Calculated properties

* zinc-blende SiGe (F$\bar{4}$3m), vanadium dopant on a Si site, an ordered alloy, charge -1, spin 1, about Td symmetry, nucleus: V with 4 Ge at 2.47 Å, part of the defect and with the most spin: PBEsol on HSE06 geometries (remark: not checked against measurements) ⁵¹V quadrupolar coupling constant 0.00 MHz
* amorphous phase of In-Ga-Zn-O with 3:2:1 cation stoichiometry, In atom (with a share of the trapped electrons; neighbours O at 2.11, 2.17, 2.20 and 2.31 Å; nearest metal Ga at 2.64 Å; 1.86 Å from the defect) at an O vacancy with one H 2.9 Å away (charge -1; as H on metal; the missing O was bonded to 1 In, 1 Ga and 2 Zn; the metals nearest to the vacant site are Ga at 1.7 Å, In at 1.9 Å, Zn at 2.2 Å, Zn at 2.3 Å and In at 3.6 Å): DFT-r2SCAN (remark: not checked against measurements; a learned potential made the glass; it may ionize in a larger cell; metals trap two of the electrons, and in HSE06 such forms are almost never as stable as charge +1; without the cell's charged background, about 0.2 eV higher per unit of positive charge; with the core hole its sign may differ) initial-state contribution to the In 1s binding energy shift from the average over In atoms in the defect-free film 0.50 eV, In 1s binding energy shift without final-state effects, relative to the same atom in the absence of the defect 0.22 eV
* gas-phase dissociative electron attachment e⁻ + SiCl2(OSiMe3) → SiCl(OSiMe3)⁻ + Cl: CCSD(T)//ωB97X-D3(BJ) (remark: not checked against measurements) 0 K thermochemical limit for the reaction 2.20 eV
* V_O near the SiO$_2$/Si$_{0.5}$Ge$_{0.5}$(001) interface, Si$_{0.5}$Ge$_{0.5}$ strained to Si, 5.7 Å into the amorphous SiO2 from interface 1, total charge 0, reaction: Si-Si + HF → Si-F + H-Si: HISS (remark: one path at one site in one model; not checked against measurements) reverse barrier 4.36 eV